First-principles data

We ran r2SCAN+rVV10 on the reaction [C5HF6O2]* + Hf(NMe2)4 → NMe2* + [C5HF6O2]Hf(NMe2)3 (Hf(NMe2)4 = tetrakis(dimethylamido)hafnium) at a full inhibitor layer of hexafluoroacetylacetone (enol) (bound by Hhfac + NH2* → C5HO2F6* + NH3; 1.7 per nm²) on NH2/NH-terminated amorphous Si3N4 (4.3 NH2/nm², 4.3 NH/nm²) (surface cell area 1.16 nm²) (remark: one patch of a glass that a learned potential made; the slab has a lower form) and found that its transition-state Bader charge of the reacting Si atom is 3.11 e, its transition-state Bader charge of the reacting O atom is -1.37 e, its transition-state Bader charge of the reacting Hf atom is 2.46 e and its transition-state Bader charge of the reacting N atom is -1.21 e.